Computed values

Crystal	System	Method	Remark	Most stable coverage by energy per molecule (among 2.98, 3.98 and 4.47) [molecules/nm²]
bare wurtzite ZnO(10-10)	ordered monolayer of the thiol C11H24S (R-SH → RS* + H*, R = undecyl, H* on a surface anion)	BEEF-vdW on rev-vdW-DF2 geometries	this kind of calculation missed its lab check	2.98